First-principles data

Q: What does GGA-PBEsol give for MgBeMn2Te4 (Cm) (+4.5% uniaxial strain along [010], other dimensions held)?
A: The effective mass of electrons is 3.02 m0.

Q: What does r²SCAN give for PbBiSbB2O7 (R3) (on the lattice of BaBiSbB2O7)?
A: The effective mass of electrons is 0.63 m0.

Q: What does HSE06+D3 give for ScBr₂I (C2/m, no. 12) (-2.4% biaxial strain in the (001) plane)?
A: The effective mass of electrons is 1.09 m0.

Q: What does r²SCAN give for K₂Au₂SnTe₄ (C222, no. 21) (remark: doubtful: the gap is so narrow that the bands may be inverted)?
A: The effective mass of electrons is 0.20 m0.

Q: What does LDA give for stannite-type CuMn2InSe4 (I-42m)?
A: The effective mass of electrons is 0.17 m0.

Q: What does r2SCAN+rVV10 give for C10H8N2 (P21/c) (at 3 GPa)?
A: The effective mass of electrons is 3.15 m0.

Task: estimate the mTASK result for NaAlTe₂ (P3̄m1, no. 164).
Answer: effective mass of electrons 0.35 m0

Q: What does GGA-PBEsol give for MgCd₂Hg₂S₅ (R3m, no. 160)?
A: The effective mass of electrons is 0.07 m0.

Task: estimate the LDA result for Pb4SnSe3Te2 (R-3m) (remark: doubtful: the gap is so narrow that the bands may be inverted).
Answer: effective mass of electrons 0.10 m0

Q: What does HSE give for YAl₃O₆ (R3̄, no. 148)?
A: The effective mass of electrons is 0.43 m0.

Task: estimate the HSE result for Pb₂CdO₃ (I4/mmm, no. 139).
Answer: effective mass of electrons 0.48 m0

Task: estimate the GGA-PBEsol result for tetragonal SrWO₄ (+3% uniaxial strain along [110], other dimensions held) (remark: doubtful).
Answer: effective mass of electrons 2.77 m0

Q: What does r²SCAN give for CaMg₂Hg₃O₆ (C2/m, no. 12) (remark: doubtful)?
A: The effective mass of electrons is 0.51 m0.

Task: estimate the r²SCAN result for Al4SnGeTe2 (I-4) (+2.4% uniaxial strain along [110]).
Answer: effective mass of electrons 0.23 m0

Task: estimate the r²SCAN result for P2WO6 (C2/m) (remark: doubtful).
Answer: effective mass of electrons 0.84 m0

Task: estimate the mTASK result for In2TeSe (P63mc).
Answer: effective mass of electrons 0.18 m0

Q: What does SG4 give for InGa₄P₂As₃ (Imm2, no. 44) (-3% uniaxial strain along [010], other dimensions held)?
A: The effective mass of electrons is 0.06 m0.

Q: What does r2SCAN-L give for C6H16I2N2Pd (C2/c) (at 2 GPa)?
A: The effective mass of electrons is 1.11 m0.

Q: What does r2SCAN+SOC give for NaAuI₆ (P1̄, no. 2)?
A: The effective mass of electrons is 1.40 m0.

Q: What does GGA-PBEsol give for KRbCd₂Ir₂Cl₁₂ (C2, no. 5) (+2% uniaxial strain along [100]) (remark: doubtful)?
A: The effective mass of electrons is 4.97 m0.

Task: estimate the r²SCAN result for LuGaH4F2 (I4/mmm) (remark: doubtful).
Answer: effective mass of electrons 0.41 m0

In experiments on SiO2 (amorphous), the electron mass is 0.5 m_e (film, tunnelling effective mass, thermally grown thin oxide, Fowler-Nordheim tunnelling).
Task: estimate the WC result for orthorhombic tridymite (SiO₂) (C222₁, no. 20) (-1% uniaxial strain along [100]).
Answer: effective mass of electrons 1.10 m0

Q: What does r2SCAN+D3(BJ) give for C₆H₁₂ (P2₁/c, no. 14) (at 3 GPa)?
A: The effective mass of electrons is 1.35 m0.

Task: estimate the r2SCAN+D3(BJ) result for C₂₀H₁₆Br₂ (P1̄, no. 2) (+0.75% biaxial strain in the (001) plane) (remark: doubtful).
Answer: effective mass of electrons 1.59 m0

Task: estimate the MS1 result for Mn₂P₂O₇ (P2₁/c, no. 14).
Answer: effective mass of electrons 0.44 m0

Task: estimate the GLLB-SC result for SrCu₂O₂ (I4₁/amd, no. 141).
Answer: effective mass of electrons 1.07 m0

Task: estimate the r²SCAN result for Sc3Ga3WO12 (R3) (remark: doubtful).
Answer: effective mass of electrons 3.44 m0

Q: What does GGA-PBEsol give for Cu₂CdGeSeS₃ (P1, no. 1) (remark: doubtful: the gap is so narrow that the bands may be inverted)?
A: The effective mass of electrons is 0.06 m0.

Task: estimate the r²SCAN result for CsRb₃P₂F₁₀ (Pmm2, no. 25) (remark: doubtful).
Answer: effective mass of electrons 1.22 m0

Q: What does r2SCAN+D3(BJ) give for ScO₂ (C2/m, no. 12) (+2.4% biaxial strain in the (001) plane, other dimensions held)?
A: The effective mass of electrons is 1.63 m0.

Q: What does r²SCAN give for In3GaP4 (Amm2) (+1.5% biaxial strain in the (001) plane)?
A: The effective mass of electrons is 0.09 m0.

Task: estimate the GGA-PBEsol result for Cs₂Te₃ (Cmc2₁, no. 36) (+2% uniaxial strain along [100], other dimensions held).
Answer: effective mass of electrons 0.50 m0